| formula | system | theory | remark | result |
|---|---|---|---|---|
| OH- and NH-covered beta-phase Si3N4(0001) (6.0 and 6.0 per nm², respectively) | surface O atom (bonded to H and Si, and to Al of the adsorbate; donating an H bond to N; 0.1 Å below the adsorbate-free surface's top heavy atom) beside intact adsorbed AlMe2(OiPr), adsorbate coverage of 0.67 per nm² | HSE06 ΔSCF on r2SCAN+rVV10 geometries | its lab check passed, but had no case like this; the surface is metastable, as it has a lower form | O 1s core-level binding energy (CLBE, from the surface's pre-adsorption vacuum level, aligned to one measured peak) 538.32 eV |
| pristine (-111) facet of m-HfO2 | surface O atom (bonded to 2 Hf, and to Ti of the adsorbate; level with the adsorbate-free surface's top heavy atom) beside reacted TiI4 (split into I3Ti (on Hf and O) and I (on Hf)), adsorbate coverage of 0.76 per nm² | PBEsol ΔSCF on r2SCAN+rVV10 geometries | its lab check passed, but had no case like this; other products may be lower | O 1s core-level binding energy (CLBE, from the surface's pre-adsorption vacuum level, aligned to one measured peak) 535.82 eV; O 1s BE shift from the substrate signal 0.17 eV |
| (101)-oriented α-cristobalite SiO2 with surface concentrations of 2.4 × 10¹⁴ OSi(CH3)3/cm² and 2.4 × 10¹⁴ OH/cm² | O atom (in a molecule with no bond to the surface; bonded to C and Si; one of 3 alike) of intact adsorbed Si(nPr)(OMe)3, adsorbate coverage of 0.61 per nm² | r2SCAN ΔSCF on r2SCAN+rVV10 geometries | its lab check passed, but had no case like this; one of several forms of this termination | O 1s core-level binding energy (CLBE, from the surface's pre-adsorption vacuum level, aligned to one measured peak) 537.38 eV; O 1s BE shift from the substrate signal 0.11 eV; initial-state O 1s chemical shift referenced to the substrate signal 0.08 eV; O 1s core-level shift from the substrate line (final-state part only) 0.03 eV |
| amorphous Al2O3 with 7.2 OH per nm² | surface O atom (bonded to Al, and to N of the adsorbate; 0.5 Å below the adsorbate-free surface's top heavy atom) beside reacted atomic N (turned into NH (with H from the slab, on O)), coverage 0.90 per nm² | r2SCAN ΔSCF on r2SCAN+rVV10 geometries | its lab check passed, but had no case like this; one small patch, and a learned potential made the glass; the surface is metastable, as it has a lower form; other products may be lower | O 1s core-level binding energy (CLBE, from the surface's pre-adsorption vacuum level, aligned to one measured peak) 537.69 eV; O 1s BE shift from the substrate signal 1.66 eV; initial-state O 1s chemical shift referenced to the substrate signal 1.13 eV; O 1s core-level shift from the substrate line (final-state part only) 0.53 eV |